Simulation summary

Crystal  Symmetry  Case  Theory  Work function [eV]
Nb3W  Pmma  (111) surface  r2SCAN meta-GGA  4.07
ordered Ta1.5Nb1.5VIr4Ge4  P-4  (110) facet  r2SCAN meta-GGA  4.51
KBa2Bi2O7  I4/mmm  (100) surface  r2SCAN meta-GGA  3.62
SrZn2Sb2  I4/mmm  (105) facet  r2SCAN+rVV10  3.46
BaGa2Al2  I4/mmm  (112) facet  r2SCAN meta-GGA  3.47
Hf2CN  P63/mmc  (10-10) facet  r2SCAN meta-GGA  3.31
CaNi3B  Pm-3m  (110) surface  r2SCAN meta-GGA  3.83
Cu3Au-type ZrPt3  -  (110) facet  r2SCAN+rVV10  4.47
TiNbTe4  P2/c  (100) surface  r2SCAN+D4  4.86
TiReC2  P63/mmc  (10-10) facet  r2SCAN meta-GGA  4.56
YPb3  Pm-3m  (110) facet  r2SCAN meta-GGA  3.56
LaIrSi3  I4mm  (110) facet  r2SCAN meta-GGA  4.01
Mo3C2  C2/m  (20-1) facet  DFT-LDA  4.55
Rh2Si  Fm-3m  (331) facet  r2SCAN meta-GGA  4.85
LiMgGa  Pnma  (001) facet  r2SCAN meta-GGA  2.66
WSi  P-6m2  (11-20) surface  r2SCAN meta-GGA  4.76
Hf2TaPt6  Cmcm  (001) facet  r2SCAN meta-GGA  4.55
Y6Al2C  Fm-3m  (331) surface  r2SCAN meta-GGA  3.38
Mn2FeC  P21/c  (10-2) facet  r2SCAN meta-GGA  3.76
Sc7Ti4N12  P-1  (2-12) facet  r2SCAN meta-GGA  2.92
Nb2Cr2C3  C2/m  (31-1) facet  r2SCAN meta-GGA  4.10
CoNi2Si6  C2/c  (101) surface, no spin  DFT (PBEsol)  4.93
ordered Sr0.5Ca0.5In2SbAs  P-3m1  (01-11) facet  r2SCAN+rVV10  4.01
Y2ZrB6  P6/mmm  (11-26) surface  r2SCAN meta-GGA  3.25